Relaxed structures from a DFT study of these cases:
- As on Si's site with added H near the interface of HfO2/SiO2 on Si0.75Ge0.25(001) strained to Si
- As on Si's site near the interface of HfO2/SiO2 on Si0.75Ge0.25(001) strained to Si

They can include metastable forms and reference structures, such as a clean host or a free molecule. Learned potentials proposed many of the starting structures, and made any amorphous part.

A periodic cell (AsGe22H5Hf33O130Si99, charge +2), relaxed in r2SCAN:
290
Lattice="10.8885 0 0 0 10.8885 0 1.0626 -0.3853 38.1647" pbc="T T T"
O 2.858 2.765 0.121
Si 4.062 3.865 0.191
O 8.334 8.13 0.171
Si 9.492 9.271 0.169
Si 4.096 9.389 0.24
Si 1.603 1.751 0.3
Si 2.015 7.05 0.251
Si 7.522 1.798 0.44
Si 9.169 3.571 0.445
Si 7.225 6.971 0.374
Ge 2.85 0.051 1.53
Si 0.27 8.14 1.482
Si 8.53 0.056 1.62
Si 5.705 2.774 1.586
Si 3.081 5.506 1.627
Ge 5.607 8.182 1.624
Ge 8.329 5.373 1.726
Ge 0.075 2.757 1.765
Si 4.323 1.373 2.9
Si 9.835 6.785 2.923
Si 1.539 9.519 2.949
Ge 7.04 9.614 2.941
Ge 1.574 4.211 2.968
Si 6.935 4.079 3.115
Si 4.346 6.805 3.087
Si 9.777 1.29 3.161
Ge 2.96 2.733 4.345
Ge 8.424 8.152 4.338
Si 5.632 0.039 4.37
Si 8.363 2.71 4.428
Si 0.211 5.5 4.434
Si 2.926 8.198 4.363
Si 5.663 5.46 4.489
Si 0.279 10.842 4.455
Si 6.995 1.36 5.742
Si 1.585 6.845 5.741
Si 9.766 9.512 5.749
Si 1.614 1.367 5.773
Si 4.277 4.103 5.768
Si 9.752 4.089 5.773
Si 7.054 6.809 5.785
Si 4.303 9.542 5.752
Ge 8.38 -0.012 7.132
Si 0.255 2.734 7.147
Ge 5.627 2.713 7.149
Si 5.67 8.16 7.139
Si 2.981 0.043 7.156
Ge 2.921 5.471 7.173
Si 8.416 5.467 7.165
Ge 11.085 8.143 7.175
Si 9.786 1.365 8.481
Ge 7.011 4.115 8.531
Si 4.332 6.808 8.547
Si 7.03 9.482 8.51
Ge 1.591 9.568 8.526
Si 4.305 1.363 8.576
Si 1.567 4.101 8.566
Si 9.732 6.788 8.586
Si 5.702 -0.041 9.857
Si 11.058 -0.001 9.918
Ge 8.416 2.69 9.904
Si 2.974 2.782 9.933
Si 8.379 8.173 9.946
Si 5.655 5.46 9.976
Si 11.098 5.452 9.961
Ge 2.963 8.172 9.969
Si 1.555 1.4 11.144
Si 7.097 1.222 11.224
Si 9.705 4.104 11.279
Si 6.994 6.841 11.296
Si 1.51 6.859 11.338
Si 4.397 9.551 11.272
Si 4.237 4.204 11.388
Si 9.705 9.544 11.351
H 6.203 2.112 11.997
Ge 2.985 0.113 12.517
Ge 11.051 2.658 12.585
Ge 8.333 5.472 12.715
Si 2.905 5.606 12.729
Si 11.076 8.214 12.729
Si 8.338 -0.031 12.767
Ge 5.687 8.196 12.782
As 4.963 3.436 13.546
Ge 1.54 4.093 13.902
Si 1.649 9.641 13.906
Si 9.729 1.306 14.057
Si 9.715 6.859 14.119
Si 4.174 1.303 14.199
Si 4.226 6.93 14.204
Si 7.027 4.232 14.305
Ge 7.047 9.562 14.339
Si 2.515 2.492 15.325
Si 10.901 5.216 15.278
Si 0.481 0.177 15.357
Si 8.707 2.943 15.377
Si 3.254 8.79 15.389
Si 5.085 10.429 15.457
Si 5.855 5.875 15.559
Si 8.259 7.909 15.693
O 1.359 1.461 15.848
O 9.814 4.083 15.811
O 6.977 6.967 16.018
H 0.798 5.824 16.368
O 3.003 3.328 16.613
O 8.168 2.16 16.691
O 11.159 10.173 16.707
O 2.47 8.64 16.838
H 5.367 -0.04 16.857
O 5.073 5.475 16.918
O 8.962 8.139 17.142
Si 1.271 9.343 17.719
O 6.446 3.57 17.971
O 10.003 5.913 18.14
Si 7.818 2.726 18.186
Si 2.559 3.397 18.176
O 1.034 3.988 18.261
Si 5.294 4.665 18.303
Si 9.796 7.5 18.404
O 11.247 8.22 18.427
O 9.188 3.484 18.65
O 2.669 1.911 18.766
O 3.808 4.232 18.814
Si 10.465 4.503 18.836
O 1.961 10.286 18.821
O 7.374 1.533 19.147
O 5.963 5.559 19.462
Si 2.053 0.761 19.71
O 8.986 7.734 19.802
O 11.435 1.269 20.051
O 6.64 10.075 20.137
Si 7.5 0.55 20.422
O 10.688 4.77 20.393
O 9.103 0.277 20.557
O 2.916 0.556 21.045
Si 6.379 5.185 20.991
Si 10.36 1.033 21.214
O 7.818 4.518 21.247
Si 9.18 7.995 21.403
Hf 5.979 8.807 21.486
O 5.267 4.152 21.595
O 6.377 6.665 21.673
O 10.361 8.955 21.723
O 7.065 1.204 21.82
O 3.234 5.749 21.819
Hf 9.694 4.461 22.018
O 4.13 8.222 22.028
O 10.011 2.421 22.05
O 9.302 6.584 22.25
O 7.843 8.584 22.222
O 2.841 3.129 22.323
O 1.532 7.69 22.304
Si 3.871 4.358 22.353
O 10.999 0.274 22.495
Si 2.995 7.178 22.524
O 5.361 10.283 22.741
Hf 3.141 1.026 22.964
O 11.281 4.813 23.306
Hf 0.676 9.226 23.28
O 2.562 9.947 23.449
Hf 7.565 6.644 23.506
Hf 6.563 0.843 23.71
O 4.892 1.96 23.753
O 1.57 1.802 23.887
O 3.822 4.595 24.008
O 6.456 5.008 23.973
Hf 10.416 1.529 24.12
O 8.846 4.86 24.109
O 8.392 1.981 24.165
O 3.33 7.202 24.2
O 5.861 7.617 24.197
Hf 1.83 3.819 24.332
Hf 4.416 9.188 24.29
O 11.449 7.819 24.814
Hf 10.418 6.026 24.896
O 10.62 10.591 24.891
O 8.721 7.451 24.952
Hf 5.022 5.918 25.137
O 6.202 10.138 25.053
O 3.699 0.331 25.209
Hf 7.486 3.602 25.169
O 10.983 3.068 25.413
O 1.366 5.471 25.628
O 6.568 1.662 25.713
Hf 4.529 2.196 25.886
O 2.7 3 26.055
O 5.572 4.006 26.083
Hf 2.14 7.309 26.163
O 3.7 8.764 26.189
O 6.688 6.259 26.474
O 3.745 6.016 26.664
O 8.586 9.758 26.682
O 9.774 5.98 26.768
Hf 6.801 -0.262 26.918
Hf 8.281 7.577 26.944
Hf 10.504 10.409 26.941
O 1.437 0.766 27.006
O 1.262 9.108 27.023
O 7.98 3.744 27.062
Hf 3.002 10.466 27.057
O 9.908 1.443 27.182
Hf 0.92 2.705 27.305
O 4.673 0.875 27.51
O 6.485 8.792 27.712
Hf 6.492 4.902 28.042
O 1.922 6.886 28.225
O 9.957 7.929 28.18
O 7.252 1.113 28.351
O 10.373 3.897 28.361
Hf 8.859 2.48 28.525
O 2.225 3.775 28.475
O 4.887 3.644 28.599
Hf 3.358 5.459 28.638
O 8.005 6.154 28.705
Hf 9.937 5.839 28.899
O 5.205 6.367 29.002
O 2.752 9.7 29.015
O 10.603 10.32 29.029
Hf 0.818 8.498 29.124
Hf 5.582 1.863 29.347
O 0.91 1.85 29.507
Hf 5.756 8.303 29.538
O 7.279 3.451 29.556
O 5.39 10.451 29.804
O 3.718 1.483 30.06
Hf 2.346 2.948 30.346
O 11.048 6.924 30.275
O 9.257 1.863 30.43
O 2.893 5.098 30.534
O 7.372 8.182 30.522
Hf 10.883 0.474 30.731
Hf 3.589 10.336 30.662
O 9.518 4.645 30.895
O 4.388 8.442 31.044
O 0.914 9.346 31.037
O 5.843 2.476 31.391
Hf 7.913 3.22 31.534
O 1.935 0.838 31.761
O 1.044 3.672 31.803
Si 10.564 4.485 32.103
Si 7.695 8.392 32.088
O 3.49 3.363 32.225
O 7.065 4.907 32.228
Hf 11.146 7.847 32.268
O 9.869 0.072 32.431
O 2.376 7.195 32.416
O 9.155 7.836 32.377
O 7.439 9.941 32.458
Hf 2.497 5.167 32.59
Si 4.82 2.581 32.656
O 7.797 1.698 32.805
O 11.216 5.794 32.778
O 6.485 7.575 32.909
O 3.21 9.82 32.859
Si 8.394 0.229 33.06
Si 2.742 0.456 33.139
O 4.25 1.109 33.069
O 4.711 5.923 33.094
Hf 4.044 7.933 33.092
O 9.753 3.563 33.213
Si 6.359 5.922 33.228
O 5.433 3.307 33.992
O 11.206 8.694 34.081
O 1.921 0.761 34.467
O 2.415 5.16 34.57
O 8.254 0.035 34.693
O 7.173 5.823 34.652
Si 9.971 3.414 34.857
O 3.41 7.585 34.975
O 11.496 2.87 35.225
O 8.792 2.485 35.436
O 9.631 4.888 35.425
O 9.258 7.449 35.413
O 3.482 2.53 35.509
Si 5.108 2.781 35.503
Si 10.762 8.11 35.495
Si 1.948 1.952 35.563
Si 8.484 6.038 35.584
Si 2.431 6.42 35.567
Si 7.798 1.217 35.682
O 6.187 1.555 35.676
O 11.821 6.959 35.913
O 5.442 3.78 36.769
O 10.808 9.198 36.755
O 1.851 1.267 37.045
O 2.853 5.837 37.049
O 7.875 5.965 37.106
O 8.114 0.737 37.199
H 5.812 9.578 37.204
H 10.769 3.661 37.325
O 4.048 7.897 37.969

A periodic cell (AsGe22H5Hf33O130Si99), relaxed in r2SCAN:
290
Lattice="10.8885 0 0 0 10.8885 0 1.0626 -0.3853 38.1647" pbc="T T T"
O 2.846 2.773 0.078
O 8.314 8.142 0.126
Si 4.052 3.871 0.22
Si 9.479 9.277 0.199
Si 1.598 1.755 0.327
Si 2.003 7.065 0.292
Si 4.075 9.396 0.277
Si 7.209 6.986 0.401
Si 7.508 1.808 0.483
Si 9.149 3.578 0.483
Ge 2.833 0.064 1.538
Si 0.248 8.145 1.496
Si 8.519 0.058 1.633
Si 5.683 2.783 1.6
Si 3.074 5.513 1.637
Ge 5.592 8.187 1.628
Ge 8.309 5.396 1.73
Ge 0.072 2.761 1.764
Si 4.303 1.385 2.93
Ge 1.562 4.218 2.995
Si 9.814 6.796 2.957
Si 1.524 9.528 2.965
Ge 7.025 9.62 2.966
Si 6.919 4.097 3.129
Si 4.338 6.814 3.108
Si 9.77 1.299 3.172
Ge 2.942 2.744 4.35
Ge 8.409 8.165 4.343
Si 5.62 0.052 4.367
Si 8.348 2.72 4.421
Si 0.206 5.516 4.432
Si 2.914 8.208 4.366
Si 0.263 -0.04 4.465
Si 5.655 5.479 4.508
Si 1.6 1.373 5.791
Si 6.984 1.372 5.751
Si 4.262 4.115 5.782
Si 9.735 4.104 5.771
Si 7.046 6.835 5.816
Si 1.57 6.861 5.755
Si 9.748 9.523 5.772
Si 4.288 9.562 5.758
Ge 8.37 0.011 7.135
Si 0.22 2.74 7.136
Ge 5.616 2.724 7.136
Si 5.662 8.209 7.145
Si 2.965 0.045 7.164
Ge 2.916 5.497 7.161
Si 8.41 5.477 7.168
Ge 11.071 8.152 7.174
Si 9.772 1.371 8.512
Si 1.535 4.12 8.53
Ge 7.001 4.117 8.538
Si 4.328 6.848 8.536
Si 7.017 9.536 8.547
Ge 1.573 9.569 8.549
Si 4.294 1.379 8.577
Si 9.72 6.803 8.601
Si 5.673 0.003 9.914
Si 11.047 0.003 9.922
Ge 8.395 2.704 9.927
Si 2.911 2.78 9.879
Si 5.646 5.493 9.932
Si 8.358 8.189 9.948
Si 11.093 5.45 9.951
Ge 2.967 8.182 9.965
Si 1.565 1.385 11.161
Si 7.085 1.25 11.319
Si 9.708 4.118 11.299
Si 4.196 4.213 11.266
Si 1.548 6.818 11.332
Si 6.989 6.84 11.308
Si 4.363 9.575 11.31
Si 9.696 9.543 11.363
H 6.791 3.906 11.457
As 5.899 2.986 12.489
Ge 3.023 0.169 12.559
Ge 11.058 2.658 12.554
Si 2.93 5.544 12.732
Ge 8.384 5.528 12.719
Si 11.117 8.21 12.699
Si 8.33 -0.058 12.837
Ge 5.676 8.197 12.76
Ge 1.564 4.046 13.916
Si 1.679 9.628 13.876
Si 9.771 1.31 14.069
Si 4.387 1.393 14.116
Si 9.781 6.879 14.117
Si 7.054 4.179 14.217
Si 4.222 6.916 14.19
Ge 7 9.517 14.391
Si 0.552 0.177 15.312
Si 2.666 2.47 15.253
Si 8.729 2.947 15.347
Si 10.932 5.207 15.258
Si 3.251 8.766 15.375
Si 5.021 10.429 15.441
Si 5.812 5.773 15.471
Si 8.248 7.835 15.646
O 1.544 1.391 15.779
O 9.818 4.098 15.818
O 7.065 6.736 15.893
H 0.815 5.798 16.372
O 3.065 3.302 16.595
O 8.183 2.176 16.679
O 11.174 10.229 16.706
O 2.448 8.624 16.835
H 5.297 -0.092 16.861
O 5.094 5.424 16.891
O 8.876 8.07 17.15
Si 1.257 9.35 17.688
O 6.47 3.553 18.033
Si 2.589 3.371 18.135
Si 7.85 2.713 18.172
O 10.024 5.901 18.172
O 1.062 3.964 18.251
Si 5.305 4.647 18.286
Si 9.771 7.488 18.38
O 11.2 8.246 18.399
O 9.217 3.462 18.669
O 2.681 1.893 18.758
O 3.822 4.21 18.811
Si 10.497 4.481 18.821
O 1.947 10.258 18.839
O 7.429 1.506 19.136
O 5.948 5.565 19.457
Si 2.056 0.746 19.689
O 8.988 7.723 19.81
O 11.444 1.27 20.055
O 6.657 10.067 20.148
Si 7.519 0.544 20.419
O 10.72 4.731 20.393
O 9.116 0.254 20.599
O 2.915 0.554 21.041
Si 6.381 5.18 20.973
Si 10.379 1.026 21.22
O 7.824 4.522 21.246
Si 9.186 7.982 21.401
Hf 5.99 8.792 21.476
O 5.276 4.147 21.599
O 6.376 6.653 21.676
O 7.065 1.206 21.812
O 3.242 5.746 21.826
O 10.357 8.946 21.752
Hf 9.708 4.455 21.998
O 4.14 8.219 22.046
O 10.021 2.409 22.066
O 7.846 8.564 22.227
O 2.844 3.128 22.327
O 9.315 6.572 22.255
O 1.54 7.686 22.313
Si 3.88 4.353 22.353
O 11.032 0.271 22.5
Si 3.004 7.173 22.533
O 5.382 10.268 22.74
Hf 3.139 1.021 22.949
O 11.284 4.804 23.311
Hf 0.684 9.224 23.289
Hf 7.571 6.627 23.502
O 2.575 9.943 23.454
Hf 6.569 0.839 23.699
O 4.894 1.947 23.746
O 1.582 1.801 23.896
O 3.83 4.588 24.011
O 6.46 4.996 23.981
Hf 10.426 1.527 24.122
O 8.85 4.853 24.117
O 8.399 1.97 24.17
O 3.336 7.195 24.208
O 5.869 7.604 24.207
Hf 1.837 3.816 24.336
Hf 4.429 9.182 24.29
O 11.453 7.817 24.823
Hf 10.421 6.022 24.896
O 10.627 10.589 24.896
O 8.721 7.443 24.953
Hf 5.029 5.91 25.146
O 6.211 10.135 25.054
O 3.707 0.324 25.219
Hf 7.493 3.595 25.174
O 10.991 3.061 25.42
O 1.37 5.468 25.63
O 6.571 1.659 25.709
Hf 4.532 2.186 25.882
O 2.708 2.998 26.061
O 5.578 3.999 26.092
Hf 2.147 7.304 26.172
O 3.706 8.759 26.192
O 6.691 6.258 26.484
O 3.75 6.01 26.669
O 8.593 9.757 26.685
O 9.781 5.983 26.771
Hf 6.808 -0.258 26.919
Hf 8.288 7.574 26.947
O 1.446 0.762 27.009
O 1.271 9.106 27.029
Hf 10.512 10.406 26.951
O 7.987 3.744 27.066
Hf 3.01 10.461 27.065
O 9.915 1.439 27.192
Hf 0.93 2.702 27.318
O 4.682 0.876 27.513
O 6.485 8.801 27.716
Hf 6.501 4.902 28.052
O 1.935 6.89 28.232
O 9.964 7.933 28.181
O 7.258 1.119 28.352
O 10.381 3.9 28.361
Hf 8.868 2.482 28.537
O 2.232 3.777 28.479
O 4.895 3.654 28.614
Hf 3.369 5.458 28.653
O 8.014 6.159 28.709
Hf 9.946 5.841 28.911
O 5.215 6.374 29.008
O 2.761 9.707 29.026
O 10.61 10.321 29.035
Hf 0.825 8.498 29.138
Hf 5.589 1.867 29.363
O 0.915 1.853 29.506
Hf 5.756 8.313 29.548
O 7.29 3.456 29.562
O 5.401 10.469 29.818
O 3.72 1.493 30.055
O 11.059 6.924 30.274
O 9.269 1.868 30.432
Hf 2.348 2.955 30.359
O 2.895 5.099 30.54
O 7.374 8.191 30.524
Hf 10.891 0.477 30.744
Hf 3.598 10.348 30.678
O 9.528 4.654 30.892
O 4.393 8.455 31.046
O 0.91 9.348 31.046
O 5.842 2.491 31.395
Hf 7.92 3.23 31.552
O 1.938 0.843 31.759
O 1.044 3.674 31.81
Si 10.566 4.49 32.111
Si 7.701 8.391 32.094
O 3.492 3.366 32.229
O 7.063 4.917 32.225
Hf 11.154 7.855 32.299
O 9.871 0.08 32.435
O 2.382 7.198 32.417
O 9.161 7.83 32.362
O 7.451 9.939 32.465
Hf 2.502 5.17 32.616
Si 4.823 2.587 32.67
O 7.795 1.693 32.786
O 11.223 5.799 32.78
O 6.488 7.578 32.909
O 3.203 9.824 32.857
O 4.254 1.103 33.041
Si 8.397 0.232 33.077
Si 2.74 0.462 33.147
O 4.713 5.929 33.095
Hf 4.044 7.937 33.116
O 9.742 3.573 33.208
Si 6.363 5.924 33.241
O 5.434 3.308 34
O 11.19 8.71 34.088
O 1.916 0.768 34.465
O 2.428 5.176 34.578
O 8.25 0.049 34.7
O 7.176 5.825 34.654
Si 9.966 3.421 34.87
O 3.405 7.591 34.973
O 11.495 2.873 35.205
O 8.776 2.493 35.41
O 9.628 4.901 35.412
O 9.25 7.458 35.393
O 3.477 2.534 35.477
Si 5.105 2.788 35.528
Si 10.749 8.126 35.518
Si 1.945 1.953 35.581
Si 8.479 6.048 35.609
Si 2.428 6.429 35.598
Si 7.794 1.225 35.709
O 6.181 1.554 35.665
O 11.81 6.96 35.88
O 5.44 3.787 36.776
O 10.81 9.203 36.765
O 1.851 1.267 37.046
O 2.84 5.857 37.067
O 7.867 5.974 37.112
O 8.12 0.76 37.212
H 5.791 9.582 37.235
H 10.714 3.631 37.332
O 4.023 7.912 37.966

A periodic cell (AsGe22H5Hf33O130Si99, charge +1, net moment 1 μB), relaxed in r2SCAN:
290
Lattice="10.8885 0 0 0 10.8885 0 1.0626 -0.3853 38.1647" pbc="T T T"
O 2.861 2.749 0.088
O 8.325 8.126 0.141
Si 4.065 3.849 0.211
Si 9.49 9.261 0.192
Si 1.605 1.739 0.316
Si 2.013 7.046 0.28
Si 4.084 9.38 0.267
Si 7.218 6.97 0.393
Si 7.518 1.794 0.473
Si 9.159 3.564 0.475
Ge 2.838 0.044 1.528
Si 0.258 8.126 1.487
Si 8.531 0.044 1.621
Si 5.693 2.762 1.599
Si 3.09 5.493 1.62
Ge 5.6 8.17 1.619
Ge 8.316 5.377 1.725
Ge 0.08 2.744 1.755
Si 4.309 1.359 2.922
Si 9.824 6.778 2.947
Ge 1.579 4.201 2.974
Si 1.534 9.508 2.956
Ge 7.036 9.604 2.95
Si 6.932 4.077 3.125
Si 4.351 6.788 3.092
Si 9.781 1.281 3.162
Ge 2.945 2.721 4.336
Si 2.923 8.174 4.345
Ge 8.417 8.151 4.33
Si 5.627 0.023 4.355
Si 8.363 2.699 4.413
Si 0.226 5.495 4.41
Si 5.667 5.46 4.501
Si 0.27 10.829 4.456
Si 6.99 1.35 5.733
Si 9.768 4.081 5.749
Si 1.575 6.842 5.743
Si 4.302 9.51 5.734
Si 1.605 1.351 5.784
Si 4.269 4.091 5.763
Si 7.062 6.818 5.807
Si 9.753 9.506 5.763
Si 2.977 -0.007 7.117
Ge 8.364 -0.011 7.123
Si 0.227 2.718 7.144
Ge 5.623 2.702 7.117
Ge 2.917 5.465 7.141
Si 8.459 5.468 7.13
Ge 11.077 8.136 7.163
Si 5.67 8.174 7.154
Si 4.306 1.313 8.518
Si 9.753 1.352 8.508
Si 1.553 4.101 8.535
Ge 7.05 4.106 8.471
Si 4.318 6.799 8.531
Ge 1.582 9.553 8.531
Si 9.737 6.788 8.599
Si 7.024 9.515 8.551
Si 2.929 2.685 9.811
Si 5.683 0 9.913
Si 11.039 -0.014 9.902
Ge 8.382 2.704 9.923
Si 5.714 5.466 9.871
Si 8.362 8.17 9.949
Si 11.109 5.439 9.956
Ge 2.974 8.16 9.951
Si 1.539 1.382 11.139
Si 4.476 3.9 11.073
Si 7.074 1.271 11.343
Si 9.702 4.114 11.283
Si 6.971 6.829 11.304
Si 1.511 6.867 11.332
Si 4.371 9.549 11.288
Si 9.682 9.555 11.357
H 3.739 4.893 12.125
Ge 2.944 0.088 12.501
Ge 11.054 2.671 12.546
As 5.701 2.68 12.727
Ge 8.335 5.484 12.687
Si 11.07 8.214 12.702
Si 8.351 -0.037 12.826
Ge 5.658 8.194 12.77
Si 2.697 5.837 13.018
Si 1.635 9.615 13.913
Ge 1.481 4.088 13.951
Si 4.235 1.321 14.081
Si 9.764 1.345 14.083
Si 9.725 6.863 14.09
Si 6.971 4.151 14.175
Si 4.198 7.042 14.306
Ge 7.018 9.524 14.37
Si 0.535 0.202 15.327
Si 2.629 2.554 15.258
Si 10.841 5.217 15.289
Si 8.658 2.953 15.352
Si 3.26 8.891 15.447
Si 5.771 5.783 15.485
Si 5.089 10.499 15.452
Si 8.232 7.825 15.646
O 1.601 1.378 15.734
O 9.697 4.14 15.831
O 7.062 6.707 15.865
H 0.739 5.827 16.377
O 3.071 3.323 16.604
O 8.121 2.17 16.672
O 11.163 10.286 16.732
H 5.371 0.124 16.821
O 5.08 5.423 16.904
O 2.463 8.728 16.889
O 8.865 8.06 17.137
Si 1.23 9.403 17.735
O 6.446 3.555 18.033
Si 7.824 2.712 18.182
Si 2.573 3.387 18.153
O 1.043 3.974 18.226
O 10.009 5.904 18.18
Si 5.294 4.656 18.312
Si 9.755 7.491 18.39
O 11.182 8.255 18.374
O 9.204 3.458 18.64
O 2.664 1.901 18.747
O 3.804 4.228 18.823
Si 10.478 4.479 18.831
O 1.891 10.291 18.901
O 7.403 1.506 19.139
O 5.946 5.578 19.463
Si 2.042 0.789 19.733
O 8.974 7.743 19.805
O 11.442 1.341 20.091
O 6.657 10.07 20.153
Si 7.516 0.547 20.43
O 10.715 4.713 20.393
O 9.12 0.283 20.578
Si 6.386 5.196 20.985
O 2.923 0.589 21.058
Si 10.364 1.055 21.239
O 7.828 4.53 21.233
Si 9.184 8.002 21.403
Hf 5.988 8.81 21.501
O 5.277 4.164 21.6
O 6.388 6.672 21.675
O 10.368 8.957 21.727
O 7.073 1.207 21.825
O 3.243 5.759 21.825
Hf 9.705 4.47 22.018
O 4.135 8.231 22.029
O 10.001 2.428 22.09
O 9.31 6.588 22.245
O 7.854 8.589 22.236
O 2.849 3.142 22.339
O 1.538 7.697 22.312
Si 3.882 4.37 22.362
O 11.005 0.281 22.51
Si 3.003 7.188 22.531
O 5.367 10.291 22.75
Hf 3.148 1.037 22.979
O 11.289 4.823 23.312
Hf 0.68 9.233 23.288
Hf 7.576 6.651 23.512
O 2.568 9.955 23.455
Hf 6.569 0.851 23.719
O 4.901 1.97 23.764
O 1.574 1.812 23.897
O 3.83 4.61 24.016
O 6.464 5.017 23.976
Hf 10.421 1.535 24.145
O 8.854 4.866 24.114
O 8.395 1.98 24.182
O 3.34 7.215 24.206
O 5.87 7.627 24.197
Hf 1.838 3.828 24.34
Hf 4.422 9.2 24.3
O 11.456 7.824 24.822
Hf 10.425 6.03 24.908
O 10.628 10.591 24.902
O 8.731 7.455 24.959
Hf 5.033 5.928 25.145
O 6.211 10.146 25.061
O 3.707 0.338 25.216
Hf 7.491 3.608 25.177
O 10.991 3.08 25.424
O 1.376 5.479 25.635
O 6.572 1.668 25.724
Hf 4.538 2.201 25.903
O 2.709 3.007 26.061
O 5.58 4.014 26.084
Hf 2.149 7.315 26.174
O 3.709 8.772 26.198
O 6.698 6.264 26.479
O 3.755 6.024 26.669
O 8.592 9.763 26.691
O 9.784 5.986 26.778
Hf 6.805 -0.258 26.93
O 1.445 0.77 27.008
Hf 8.29 7.582 26.956
O 1.271 9.112 27.032
Hf 10.511 10.411 26.956
O 7.99 3.75 27.067
Hf 3.007 10.469 27.072
O 9.915 1.447 27.184
Hf 0.93 2.709 27.321
O 4.684 0.872 27.517
O 6.49 8.796 27.719
Hf 6.502 4.906 28.051
O 1.938 6.896 28.234
O 9.964 7.937 28.189
O 7.263 1.119 28.358
O 10.382 3.903 28.366
Hf 8.869 2.484 28.537
O 2.236 3.78 28.479
O 4.9 3.643 28.595
Hf 3.368 5.463 28.65
O 8.012 6.163 28.711
Hf 9.945 5.843 28.917
O 5.217 6.369 29.008
O 2.759 9.713 29.028
O 10.612 10.326 29.036
Hf 0.825 8.502 29.14
Hf 5.594 1.868 29.363
O 0.919 1.856 29.505
O 7.292 3.459 29.562
Hf 5.762 8.308 29.551
O 5.405 10.461 29.814
O 3.726 1.491 30.057
O 11.062 6.923 30.277
O 9.271 1.87 30.433
Hf 2.353 2.953 30.357
O 2.906 5.097 30.539
O 7.379 8.185 30.529
Hf 10.894 0.479 30.745
Hf 3.605 10.345 30.677
O 9.528 4.655 30.896
O 4.395 8.449 31.046
O 0.91 9.348 31.047
O 5.847 2.489 31.395
Hf 7.923 3.228 31.551
O 1.942 0.843 31.759
O 1.049 3.675 31.806
Si 10.57 4.489 32.111
Si 7.703 8.39 32.097
O 3.494 3.363 32.23
O 7.067 4.914 32.227
Hf 11.155 7.852 32.295
O 9.874 0.079 32.434
O 2.385 7.196 32.418
O 9.163 7.83 32.372
O 7.452 9.939 32.463
Hf 2.506 5.168 32.61
Si 4.826 2.584 32.667
O 7.799 1.693 32.792
O 11.225 5.797 32.783
O 6.49 7.577 32.913
O 3.208 9.821 32.857
O 4.258 1.101 33.045
Si 8.4 0.23 33.073
Si 2.744 0.459 33.144
O 4.716 5.926 33.096
Hf 4.047 7.934 33.113
O 9.75 3.567 33.209
Si 6.365 5.923 33.24
O 5.438 3.304 34
O 11.2 8.702 34.091
O 1.921 0.763 34.464
O 2.428 5.165 34.576
O 8.258 0.04 34.698
O 7.178 5.821 34.655
Si 9.972 3.414 34.866
O 3.41 7.583 34.976
O 11.5 2.867 35.213
O 8.784 2.486 35.419
O 9.634 4.892 35.415
O 9.256 7.45 35.402
O 3.483 2.527 35.488
Si 5.111 2.777 35.52
Si 10.758 8.114 35.515
Si 1.95 1.948 35.576
Si 8.485 6.039 35.603
Si 2.433 6.419 35.59
Si 7.8 1.217 35.701
O 6.187 1.544 35.665
O 11.817 6.952 35.892
O 5.451 3.771 36.776
O 10.816 9.193 36.766
O 1.856 1.256 37.044
O 2.848 5.839 37.062
O 7.874 5.96 37.111
O 8.12 0.748 37.209
H 5.803 9.57 37.23
H 10.731 3.628 37.332
O 4.031 7.896 37.966
